First-principles data

NiCoY2 (No. 38) by r2SCAN meta-GGA => Y 4d orbital occupancy per atom 2.1, Y 4d-band center vs. E_F (occupied states) -1.90 eV, Co 3d orbital occupancy per atom 7.8, Co 3d-band center vs. E_F (occupied states) -2.20 eV, Ni 3d orbital occupancy per atom 8.9, Ni 3d-band center vs. E_F (occupied states) -2.01 eV
PbHgRb2 (No. 63) by r2SCAN meta-GGA => Pb 6p orbital occupancy per atom 3.7, centre of gravity of the occupied Pb 6p states with respect to the top of the valence band -1.08 eV
Rh3La6C (No. 14) by r2SCAN meta-GGA => C 2p orbital occupancy per atom 3.1, C 2p-band center vs. E_F (occupied states) -1.69 eV
FeSbO2F2 (No. 15) by r2SCAN+U => O 2p orbital occupancy per atom 5.1, centre of gravity of the occupied O 2p states with respect to the top of the valence band -3.34 eV, F 2p orbital occupancy per atom 5.7, centre of gravity of the occupied F 2p states with respect to the top of the valence band -4.80 eV
AlZnNiCo (No. 99) by r2SCAN meta-GGA => Al 3p orbital occupancy per atom 2.6, Al 3p-band center vs. E_F (occupied states) -4.38 eV
TbAgSn (P63mc) by r2SCAN meta-GGA => Tb 5d orbital occupancy per atom 2.2, Tb 5d-band center vs. E_F (occupied states) -2.56 eV, Ag 4d orbital occupancy per atom 9.7, Ag 4d-band center vs. E_F (occupied states) -5.57 eV, Sn 5s orbital occupancy per atom 1.4, Sn 5s-band center vs. E_F (occupied states) -7.97 eV
RuGdO4 (No. 15) by r2SCAN meta-GGA => Gd 5d orbital occupancy per atom 1.1, centre of gravity of the occupied Gd 5d states with respect to the top of the valence band -3.76 eV, Gd 4f orbital occupancy per atom 7.1, centre of gravity of the occupied Gd 4f states with respect to the top of the valence band -3.07 eV, Ru 4d orbital occupancy per atom 5.6, centre of gravity of the occupied Ru 4d states with respect to the top of the valence band -4.31 eV
NbSe2Cl2 (P-1) by r2SCAN+rVV10 => Nb 4d orbital occupancy per atom 3.9, Se 4p orbital occupancy per atom 4.0, centre of gravity of the occupied Se 4p states with respect to the top of the valence band -3.57 eV, Cl 3p orbital occupancy per atom 5.4, centre of gravity of the occupied Cl 3p states with respect to the top of the valence band -3.69 eV
SnIn2Pd8 (No. 71) by r2SCAN meta-GGA => Sn 5s orbital occupancy per atom 1.3, Sn 5s-band center vs. E_F (occupied states) -8.06 eV, Sn 5p orbital occupancy per atom 2.4, Sn 5p-band center vs. E_F (occupied states) -4.14 eV
CaTlRbBr4 (No. 107) by r2SCAN+rVV10 => Rb 4p orbital occupancy per atom 6.0, centre of gravity of the occupied Rb 4p states with respect to the top of the valence band -9.22 eV, Tl 6s orbital occupancy per atom 2.0, centre of gravity of the occupied Tl 6s states with respect to the top of the valence band -3.35 eV, Tl 6p orbital occupancy per atom 0.7, Br 4p orbital occupancy per atom 5.7
CsHgBr3 (Pm-3m) by r2SCAN+rVV10 => Cs 5p orbital occupancy per atom 6.0, Cs 5p-band center vs. E_F (occupied states) -7.15 eV, Hg 5d orbital occupancy per atom 10, Hg 5d-band center vs. E_F (occupied states) -6.14 eV, Br 4p orbital occupancy per atom 5.6, Br 4p-band center vs. E_F (occupied states) -1.73 eV
GaSiAsS (P3m1) by r2SCAN+rVV10 => As 4p orbital occupancy per atom 3.5, centre of gravity of the occupied As 4p states with respect to the top of the valence band -3.24 eV, S 3p orbital occupancy per atom 4.5, centre of gravity of the occupied S 3p states with respect to the top of the valence band -4.04 eV
AlBr3·6H2O (No. 167) by r2SCAN+rVV10 => Al 3p orbital occupancy per atom 0.7, centre of gravity of the occupied Al 3p states with respect to the top of the valence band -6.52 eV, O 2p orbital occupancy per atom 5.0, centre of gravity of the occupied O 2p states with respect to the top of the valence band -5.72 eV, H 1s orbital occupancy per atom 0.4, centre of gravity of the occupied H 1s states with respect to the top of the valence band -7.97 eV
ScSrCsBr6 (No. 163) by r2SCAN+rVV10 => Cs 5p orbital occupancy per atom 6.0, centre of gravity of the occupied Cs 5p states with respect to the top of the valence band -6.20 eV, Sc 3d orbital occupancy per atom 1.5, Br 4p orbital occupancy per atom 5.6, centre of gravity of the occupied Br 4p states with respect to the top of the valence band -0.94 eV
V6AuAl5 (Immm) by r2SCAN meta-GGA => V 3d orbital occupancy per atom 4.0, V 3d-band center vs. E_F (occupied states) -1.75 eV, Au 5d orbital occupancy per atom 9.5, Au 5d-band center vs. E_F (occupied states) -5.94 eV, Al 3p orbital occupancy per atom 2.4, Al 3p-band center vs. E_F (occupied states) -3.65 eV
RbSH·H2O (No. 36) by r2SCAN+rVV10 => S 3p orbital occupancy per atom 4.9, centre of gravity of the occupied S 3p states with respect to the top of the valence band -1.02 eV